Computed values

SrBi$_{4}$Fe$_{4}$TiO$_{15}$ (#8) / r2SCAN+U / 6s-projected electron count per Bi site in the occupied bands 1.7 / bismuth 6s band centre (filled states only, valence band top at zero) -8.32 eV / 6p-projected electron count per Bi site in the occupied bands 1.4 / bismuth 6p band centre (filled states only, valence band top at zero) -3.39 eV / 3d-projected electron count per Fe site in the occupied bands 5.7 / iron 3d band centre (filled states only, valence band top at zero) -5.23 eV
LiCaWF$_{8}$ (#82) / r2SCAN+U / 5d-projected electron count per W site in the occupied bands 2.9 / tungsten 5d band centre (filled states only, valence band top at zero) -5.19 eV / 2p-projected electron count per F site in the occupied bands 5.6 / fluorine 2p band centre (filled states only, valence band top at zero) -4.17 eV
Cs$_{2}$(HTe)(SeH) (#6) / r2SCAN+rVV10 / 5p-projected electron count per Cs site in the occupied bands 6.0 / cesium 5p band centre (filled states only, valence band top at zero) -7.95 eV / 1s-projected electron count per H site in the occupied bands 0.8 / hydrogen 1s band centre (filled states only, valence band top at zero) -4.85 eV / 5s-projected electron count per Te site in the occupied bands 1.8 / tellurium 5s band centre (filled states only, valence band top at zero) -9.95 eV
MnPd$_{4}$Al$_{3}$ (#166) / r²SCAN / 3d-projected electron count per Mn site in the occupied bands 5.4 / occupied Mn 3d band centre relative to E$_{F}$ -3.46 eV / 4d-projected electron count per Pd site in the occupied bands 9.4 / occupied Pd 4d band centre relative to E$_{F}$ -3.95 eV / 3p-projected electron count per Al site in the occupied bands 2.3 / occupied Al 3p band centre relative to E$_{F}$ -4.05 eV
CsTl2AcI6 (R3) / r2SCAN+rVV10 / 5f-projected electron count per Ac site in the occupied bands 0.5 / actinium 5f band centre (filled states only, valence band top at zero) -2.31 eV / 5p-projected electron count per I site in the occupied bands 5.3 / iodine 5p band centre (filled states only, valence band top at zero) -1.47 eV
Hf2RhGa2 (P4/mbm) / r²SCAN / 4p-projected electron count per Ga site in the occupied bands 2.4 / occupied Ga 4p band centre relative to E$_{F}$ -3.04 eV
grumiplucite (Bi2HgS4) (C2/m) / r2SCAN+rVV10 / 6s-projected electron count per Bi site in the occupied bands 2.0 / bismuth 6s band centre (filled states only, valence band top at zero) -9.89 eV / 6p-projected electron count per Bi site in the occupied bands 2.2 / 5d-projected electron count per Hg site in the occupied bands 9.9 / mercury 5d band centre (filled states only, valence band top at zero) -6.47 eV / 3p-projected electron count per S site in the occupied bands 4.7
KPb$_{2}$LaBr$_{8}$ (#10) / r2SCAN+rVV10 / 4f-projected electron count per La site in the occupied bands 0.2 / lanthanum 4f band centre (filled states only, valence band top at zero) -1.13 eV / 4p-projected electron count per Br site in the occupied bands 5.5 / bromine 4p band centre (filled states only, valence band top at zero) -1.46 eV
LaScZn$_{3}$ (#63) / r²SCAN / 5d-projected electron count per La site in the occupied bands 3.0 / occupied La 5d band centre relative to E$_{F}$ -1.96 eV / 4f-projected electron count per La site in the occupied bands 0.2 / occupied La 4f band centre relative to E$_{F}$ -1.22 eV / 3d-projected electron count per Sc site in the occupied bands 2.0 / occupied Sc 3d band centre relative to E$_{F}$ -1.27 eV
BaGa4O7 (P63/m) / r²SCAN / 5p-projected electron count per Ba site in the occupied bands 5.9 / barium 5p band centre (filled states only, valence band top at zero) -10.25 eV / 4s-projected electron count per Ga site in the occupied bands 0.5 / gallium 4s band centre (filled states only, valence band top at zero) -5.22 eV / 4p-projected electron count per Ga site in the occupied bands 0.8 / gallium 4p band centre (filled states only, valence band top at zero) -3.05 eV
ZrAl$_{2}$Ge$_{2}$ (#63) / r²SCAN / 4p-projected electron count per Ge site in the occupied bands 2.8 / occupied Ge 4p band centre relative to E$_{F}$ -3.32 eV
La$_{6}$Si$_{2}$N (#14) / r²SCAN / 5d-projected electron count per La site in the occupied bands 2.0 / occupied La 5d band centre relative to E$_{F}$ -1.53 eV / 4f-projected electron count per La site in the occupied bands 0.1 / occupied La 4f band centre relative to E$_{F}$ -1.42 eV / 3p-projected electron count per Si site in the occupied bands 3.0 / occupied Si 3p band centre relative to E$_{F}$ -1.68 eV
Fe6Al2B (Fm-3m) / r²SCAN / 3d-projected electron count per Fe site in the occupied bands 6.8 / occupied Fe 3d band centre relative to E$_{F}$ -3.02 eV / 3p-projected electron count per Al site in the occupied bands 2.6 / occupied Al 3p band centre relative to E$_{F}$ -3.91 eV / 2p-projected electron count per B site in the occupied bands 2.8 / occupied B 2p band centre relative to E$_{F}$ -4.63 eV
HfNiP2 (P4/nmm) / r²SCAN / 5d-projected electron count per Hf site in the occupied bands 3.3 / occupied Hf 5d band centre relative to E$_{F}$ -3.86 eV / 3d-projected electron count per Ni site in the occupied bands 8.9 / occupied Ni 3d band centre relative to E$_{F}$ -2.33 eV / 3p-projected electron count per P site in the occupied bands 3.6 / occupied P 3p band centre relative to E$_{F}$ -4.88 eV
Cu5O2(AsO4)2 (P-1) / r²SCAN / 2p-projected electron count per O site in the occupied bands 5.1 / oxygen 2p band centre (filled states only, valence band top at zero) -4.21 eV
SrBi$_{5}$O$_{9}$ (#1) / r2SCAN+rVV10 / 6s-projected electron count per Bi site in the occupied bands 1.6 / occupied Bi 6s band centre relative to E$_{F}$ -9.33 eV / 6p-projected electron count per Bi site in the occupied bands 1.4 / occupied Bi 6p band centre relative to E$_{F}$ -4.65 eV / 2p-projected electron count per O site in the occupied bands 5.0 / occupied O 2p band centre relative to E$_{F}$ -3.43 eV
PdPtZn$_{2}$ (#123) / r²SCAN / 4d-projected electron count per Pd site in the occupied bands 9.5 / occupied Pd 4d band centre relative to E$_{F}$ -3.32 eV / 5d-projected electron count per Pt site in the occupied bands 9.4 / occupied Pt 5d band centre relative to E$_{F}$ -3.41 eV / 3d-projected electron count per Zn site in the occupied bands 10 / occupied Zn 3d band centre relative to E$_{F}$ -7.49 eV
MgZn$_{2}$In (#123) / r²SCAN / 3d-projected electron count per Zn site in the occupied bands 10 / occupied Zn 3d band centre relative to E$_{F}$ -7.69 eV / 5s-projected electron count per In site in the occupied bands 1.7 / occupied In 5s band centre relative to E$_{F}$ -5.84 eV / 5p-projected electron count per In site in the occupied bands 3.3 / occupied In 5p band centre relative to E$_{F}$ -3.39 eV
Sr$_{3}$Co$_{3}$O$_{8}$ (#8) / r2SCAN+U / 3d-projected electron count per Co site in the occupied bands 6.8 / cobalt 3d band centre (filled states only, valence band top at zero) -4.99 eV / 2p-projected electron count per O site in the occupied bands 5.2 / oxygen 2p band centre (filled states only, valence band top at zero) -2.75 eV
Ac$_{3}$UO$_{6}$Cl$_{3}$ (#176) / r²SCAN / 6d-projected electron count per Ac site in the occupied bands 1.0 / actinium 6d band centre (filled states only, valence band top at zero) -2.83 eV / 5f-projected electron count per Ac site in the occupied bands 0.4 / actinium 5f band centre (filled states only, valence band top at zero) -2.17 eV / 6d-projected electron count per U site in the occupied bands 1.6 / uranium 6d band centre (filled states only, valence band top at zero) -3.41 eV
CoTi$_{2}$S$_{4}$ (#227) / r²SCAN / 3d-projected electron count per Co site in the occupied bands 7.5 / occupied Co 3d band centre relative to E$_{F}$ -2.80 eV / 3d-projected electron count per Ti site in the occupied bands 2.7 / occupied Ti 3d band centre relative to E$_{F}$ -2.92 eV / 3p-projected electron count per S site in the occupied bands 4.7 / occupied S 3p band centre relative to E$_{F}$ -4.10 eV
Y6Sb5S (C2/m) / r2SCAN+rVV10 / 4d-projected electron count per Y site in the occupied bands 2.0 / 5s-projected electron count per Sb site in the occupied bands 1.5 / occupied Sb 5s band centre relative to E$_{F}$ -9.61 eV / 5p-projected electron count per Sb site in the occupied bands 3.9 / occupied Sb 5p band centre relative to E$_{F}$ -2.73 eV / 3p-projected electron count per S site in the occupied bands 4.8
Y$_{2}$Co$_{3}$NiAs$_{4}$ (#115) / r²SCAN / 4d-projected electron count per Y site in the occupied bands 2.2 / 3d-projected electron count per Co site in the occupied bands 8.0 / occupied Co 3d band centre relative to E$_{F}$ -1.99 eV / 3d-projected electron count per Ni site in the occupied bands 8.9 / occupied Ni 3d band centre relative to E$_{F}$ -2.07 eV / 4s-projected electron count per As site in the occupied bands 1.6
W$_{2}$RhIr$_{2}$B$_{5}$ (#44) / r²SCAN / 2p-projected electron count per B site in the occupied bands 2.5 / occupied B 2p band centre relative to E$_{F}$ -5.37 eV